r²SCAN run on CrMn2C in No. 63, neutral V(C), supercell size: 24 atoms finished: electronic DOS in a window of about ±0.4 eV centered on the Fermi energy = 0.918 states/eV per atom
GGA-PBEsol run on InPO4(100) in No. 82, 7.8 Å slab finished: γ_surf = 0.33 J/m²
EAM (force field) run on Pd4Ag in No. 166 finished: atomic volume = 15.1 Å³ per atom
HSE run on Mg6AgAl(100) in No. 139, 4.5 Å slab (remark: doubtful) finished: electronic DOS in a window of about ±0.2 eV centered on the Fermi energy = 0.481 states/eV per atom
SevenNet-0+D3(BJ) (machine-learned potential) run on KCd2F5 in No. 71, S(F) (3-fold site), 1 out of 20 finished: substitutional energy = 3.90 eV
PBEsol+DMFT run on Y2CuO4 in No. 139 finished: largest long-lived d-shell local moment in the paramagnetic state = 0.237 μB, largest instantaneous d-shell magnetic moment = 0.796 μB, mass enhancement factor = 2.064
GGA-PBEsol run on Ti3MoCo2Si2Ge in Pm finished: calculated energy band gap = 0.00 eV
HSE run on Ge2Si2C in Imm2, (100) surface, 7.1 Å film finished: calculated energy band gap = 0.00 eV
GGA-PBEsol run on ScIn2AlN4 in No. 160 finished: Hill-averaged shear modulus G_H = 118.2 GPa, VRH Young's modulus = 297.2 GPa, C11 = 378.1 GPa, C12 = 133.0 GPa, C13 = 99.72 GPa
TM run on Ag3SiTe4 in No. 121 finished: electronic DOS in a window of about ±0.2 eV centered on the Fermi energy = 0.666 states/eV per atom
rVV10 run on MnAsS4 in No. 12 finished: atomic volume = 19.6 Å³ per atom
HSE run on Zr2AgS4 in I41/amd, Hf substituting for Zr, 1 in 8 finished: electronic DOS in a window of about ±0.4 eV centered on the Fermi energy = 0.333 states/eV per atom
HSE run on ScZr4Se8 in No. 166, neutral Zr(Se) (4-fold site), supercell size: 26 atoms finished: electronic DOS in a window of about ±0.4 eV centered on the Fermi energy = 0.352 states/eV per atom
MS1 run on Hf2MoPd in P4/mmm, (110) surface, 7.0 Å film finished: calculated energy band gap = 0.00 eV
GGA-PBEsol run on Ca2MnO3 in No. 71 finished: net magnetization = 0.83 μB per atom
HSE run on Sr2SnS3(100) in No. 15, 12.6 Å slab finished: calculated energy band gap = 1.77 eV
GGA-PBEsol run on MgInAl in P4/nmm, (100) surface, 10.8 Å film finished: electronic DOS in a window of about ±0.2 eV centered on the Fermi energy = 0.540 states/eV per atom
GGA-PBEsol run on Hf2CuIn in I4/mmm, (100) surface, 11.0 Å film finished: E_vac − E_F = 4.11 eV
GGA-PBEsol run on ordered FeGa0.25Al0.75 in No. 47 finished: atomic volume = 11.5 Å³ per atom
r²SCAN run on NiAu2Zn(110) in No. 99, 6.0 Å slab finished: γ_surf = 1.24 J/m²
r²SCAN run on Y9Sn3PTe5 in No. 5, near configuration finished: electronic DOS in a window of about ±0.4 eV centered on the Fermi energy = 0.260 states/eV per atom
rev-vdW-DF2 run on VRe2O8 in No. 164 finished: highest spin magnetic moment among all atomic sites = 1.535 μB
DD-r²SCANH run on K2NaInBr4 in No. 10, Pb(In), 1 out of 4 finished: calculated highest occupied to lowest unoccupied eigenvalue gap = 2.853 eV, cell spin magnetic moment = 1 μB, highest spin magnetic moment among all atomic sites = 0.441 μB
HSE run on Rh2PtCuAl8 in No. 21, Co(Cu), 1 out of 4 (remark: doubtful: it includes the strain energy of another functional's geometry) finished: substitutional energy = 0.10 eV
PBEsol+DMFT run on MnP-type PdSi in No. 62 finished: largest long-lived d-shell local moment in the paramagnetic state = 0.000 μB, largest instantaneous d-shell magnetic moment = 0.778 μB
vdW-DF2 run on PbSnO3(110) in No. 12, 12.7 Å slab (remark: doubtful: it includes the strain energy of another functional's geometry) finished: γ_surf = 0.55 J/m²
evGW0@r²SCAN run on Cu2CdSnS4 in Pmn21, Zn substituting for Cd, 1 in 4 (remark: doubtful) finished: calculated widest DOS gap near the Fermi level E_F = 0.368 eV; vs measured: undoped Cu2CdSnS4 (tetragonal, I-42m): band gap 1.39 eV
r²SCAN run on BaZnO2(100) in No. 62, 9.0 Å slab finished: γ_surf = 1.03 J/m²
MACE-MPA-0 (machine-learned potential) run on W3Se2Te4 in No. 156, N(Se) (site 2 of 2), 1 out of 8 (remark: doubtful: it includes the strain energy of another functional's geometry) finished: substitutional energy = 1.79 eV
r²SCAN run on ferroelectric α-K2ZnBr4, neutral V(Br) (site 4 of 4), 28-atom supercell, elemental reference states finished: E_f = 3.61 eV
r²SCAN run on Ge8SiC in No. 44, neutral V(Ge) (site 7 of 8), supercell size: 50 atoms finished: average outward displacement of the defect's nearest neighbors = -0.368 angstrom, greatest distance moved by any host atom = 0.473 angstrom
HSE run on Ba4SiCl4 in C2/m finished: calculated direct band gap = 0.932 eV